Calculated properties

P63/mmc Ru(0001) on P63mc BeO(11-20), fit 4 by r2SCAN+rVV10 with HSE06 band edges (remark: this method failed a lab check: a barrier's change between two metals on one substrate) -> electron barrier 5.26 eV, hole barrier 4.33 eV
P63/mmc Hf(10-11) on P42/mnm SnO2(101) by r2SCAN+rVV10 with HSE06 band edges (remark: this method failed a lab check: a barrier's change between two metals on one substrate) -> electron barrier -0.497 eV, hole barrier 3.35 eV
Cu3Au-type PaIr3(100)/tetragonal LaOBr(001) interface by r2SCAN+rVV10 with HSE06 band edges (remark: this method failed a lab check: a barrier's change between two metals on one substrate) -> electron barrier 1.40 eV, hole barrier 3.63 eV
bcc Nb(100)/cubic SrS(100) interface by r2SCAN+rVV10 with HSE06 band edges (remark: this method failed a lab check: a barrier's change between two metals on one substrate) -> electron barrier 0.302 eV, hole barrier 3.11 eV
P213 PtAl(100) on P21/c ZrO2(11-1) by r2SCAN+rVV10 with HSE06 band edges (remark: this method failed a lab check: a barrier's change between two metals on one substrate) -> electron barrier 1.59 eV, hole barrier 3.61 eV
NbS2 contact to SnS2 monolayer by r2SCAN+rVV10 with HSE06 band edges (remark: this method failed a lab check: a barrier's change between two contacts, against spectra) -> electron barrier 1.22 eV, hole barrier 1.25 eV
Al(001) on AlF3(11−20) (rhombohedral trifluoride structure) by r2SCAN+rVV10 with HSE06 band edges -> electron barrier 1.20 eV
Fm-3m Al(111) on Fd-3m C(111), fit 4 by r2SCAN+rVV10 with HSE06 band edges (remark: this method failed a lab check: a barrier's change between two metals on one substrate) -> electron barrier 4.12 eV, hole barrier 1.18 eV [measured: Al on C (diamond): Schottky barrier for holes 0.98 eV (polycrystal, 298 K, as-grown hydrogenated surface, p-type surface-conducting CVD film)]
fcc Al(100)/trigonal CaI2(0001) interface, lattice match 2 by r2SCAN+rVV10 with HSE06 band edges (remark: this method failed a lab check: a barrier's change between two metals on one substrate) -> electron barrier 1.61 eV, hole barrier 2.67 eV
β-Ta2N(10-10)/hexagonal GaN(10-10) interface by r2SCAN+rVV10 with HSE06 band edges (remark: this method failed a lab check: a barrier's change between two metals on one substrate) -> electron barrier 0.255 eV, hole barrier 2.94 eV
Im-3m Fe(100) on I4/mmm Ba2SnO4(001) by r2SCAN+rVV10 with HSE06 band edges (remark: this method failed a lab check: a barrier's change between two metals on one substrate) -> electron barrier 0.366 eV, hole barrier 4.06 eV
tetragonal TiAl3(101)/monoclinic ZrO2(11-1) interface by r2SCAN+rVV10 with HSE06 band edges (remark: this method failed a lab check: a barrier's change between two metals on one substrate) -> electron barrier 1.14 eV, hole barrier 4.06 eV
hexagonal WC(10-10)/orthorhombic PtO2(110) interface by r2SCAN+rVV10 with HSE06 band edges (remark: this method failed a lab check: a barrier's change between two metals on one substrate) -> electron barrier 1.07 eV, hole barrier 1.05 eV
body-centered tetragonal In(101)/cubic Lu2O3(110) interface, lattice match 2 by r2SCAN+rVV10 with HSE06 band edges (remark: this method failed a lab check: a barrier's change between two metals on one substrate) -> electron barrier 1.77 eV, hole barrier 3.94 eV
fcc Al(111)/orthorhombic BaBr2(001) interface by r2SCAN+rVV10 with HSE06 band edges (remark: this method failed a lab check: a barrier's change between two metals on one substrate) -> electron barrier 2.18 eV, hole barrier 3.02 eV
cubic FeCo(110)/cubic NaBr(100) interface by r2SCAN+rVV10 with HSE06 band edges (remark: this method failed a lab check: a barrier's change between two metals on one substrate) -> electron barrier 1.85 eV, hole barrier 3.49 eV